Task: estimate the r²SCAN+rVV10 result for the band of the C-H stretch of CH3 bonded to N (mixed with the antisymmetric C-H stretch of CH3 bonded to N; the higher in wavenumber of 2 such; one mode per cell) at the reacting site after the step HfCp(NMe2)3 → Hf(C5H5)(NMe2)2* + NMe2* on clean silicon (100) surface with p(2×2) dimer buckling (1.2 nm² cell) (remark: not checked against measurements; the product may have lower forms).
Answer: surface-normal component of the infrared intensity per cell 20 km/mol

Q: What does r²SCAN+rVV10 give for the band of the bend of CH bonded to two C and Hf (mixed with the C-C stretch of CH bonded to two C and Hf; skeletal bend at Hf bonded to six C and two O; the 4th highest in wavenumber of 7 such; one mode per cell) at the reacting site after the step O-H* + Hf(MeCp)2Me(OMe) → O-Hf(MeCp)Me(OMe)* + MeCpH on α-cristobalite SiO2(101) with 4.9 single silanols per nm² (1.6 nm² cell) (remark: not checked against measurements; the product may have lower forms)?
A: The surface-normal component of the infrared intensity per cell is 0.6 km/mol.

Q: What does PBEsol give for the band of the rock of NH2 bonded to Si (mixed with the Si-N stretch of NH2 bonded to Si; the higher in wavenumber of 2 such; 4 modes per cell) at the reacting site after the step N-MoF5* + NH3 → N-MoF4(NH2)* + HF (earlier: MoF6 binds at N-H and loses F as HF; one surface proton had also moved) on β-phase Si₃N₄ (0001) surface with areal densities of 6.0 NH₂/nm² and 6.0 NH/nm² (1.5 nm² cell) (remark: not checked against measurements; the product may have lower forms; less sure, as it couples to atoms that were held)?
A: The surface-normal component of the infrared intensity per cell is 30 km/mol.

Task: estimate the PBEsol result for the band of the antisymmetric C-H stretch of CH3 bonded to N (mixed with the antisymmetric C-H stretch of CH3 bonded to C; the higher in wavenumber of 2 such; one mode per cell) at the reacting site after the step Si-H* + Hf(NEtMe)4 → Si-Hf(NEtMe)3* + HNEtMe on Si0.5Ge0.5(100)-(2×1), with one H on each dimer atom (1.2 nm² cell) (remark: not checked against measurements; one random arrangement of the alloy; the product may have lower forms).
Answer: surface-normal component of the infrared intensity per cell 0.0 km/mol

Q: What does r²SCAN+rVV10 give for the band of the rock of CH3 bonded to Pt (the lower in wavenumber of 2 such; one mode per cell) at the reacting site after the step Pt(MeCp)Me3 → Pt(MeCp)Me2* + Me* on clean (110) surface of molybdenum (1.1 nm² cell) (remark: not checked against measurements; other bonds also changed, which the equation doesn't show; the product may have lower forms)?
A: The surface-normal component of the infrared intensity per cell is 0.6 km/mol.

Task: estimate the rev-vdW-DF2 result for the band of the Hf-O stretch of OH bonded to Hf (mixed with the torsion of OH bonded to Hf; 3 modes per cell) at the reacting site before the step O-H* + HfI4 → O-HfI3* + HI on hydroxylated monoclinic HfO₂(1̄11) with terminal and bridging OH densities of 2.3 and 2.3 nm⁻² respectively (1.3 nm² cell) (remark: not checked against measurements; less sure, as it couples to atoms that were held).
Answer: surface-normal component of the infrared intensity per cell 110 km/mol

Task: estimate the rev-vdW-DF2 result for the band of the O-H stretch of hydrogen-bonded OH bonded to two Al (the lower in wavenumber of 2 such; one mode per cell) at the reacting site before the step O-H* + HfCl4 → O-HfCl3* + HCl on amorphous Al₂O₃ with 7.2 OH/nm² (1.1 nm² cell) (remark: not checked against measurements; one small patch, and a learned potential made the glass; other bonds also changed, which the equation doesn't show).
Answer: surface-normal component of the infrared intensity per cell 62 km/mol

Task: estimate the PBEsol result for the band of the umbrella of CH3 bonded to C (2 modes per cell) at the reacting site before the step ZnEt* → Zn* + Et* (earlier: ZnEt2 dissociates at its bond to Et) on bare Ru(0001) (1.0 nm² cell) (remark: not checked against measurements).
Answer: surface-normal component of the infrared intensity per cell 2.8 km/mol

Task: estimate the PBEsol result for the band of the bend of CH bonded to two C and Pt (the 3rd highest in wavenumber of 4 such; one mode per cell) at the reacting site after the step Pt(MeCp)Me3 → C9H15Pt* + H* (Pt(MeCp)Me3 dissociates at a C-H bond of the ring's methyl) on clean (111) surface of iridium (1.0 nm² cell) (remark: not checked against measurements; the product may have lower forms).
Answer: surface-normal component of the infrared intensity per cell 0.0 km/mol

Q: What does PBEsol give for the band of the umbrella of CH3 bonded to two Rh (mixed with the antisymmetric deformation of CH3 bonded to two Rh; one mode per cell) at the reacting site after the step AlMe3 → AlMe2* + Me* on bare Rh(111) (1.0 nm² cell) (remark: not checked against measurements; the product may have lower forms)?
A: The surface-normal component of the infrared intensity per cell is 1.9 km/mol.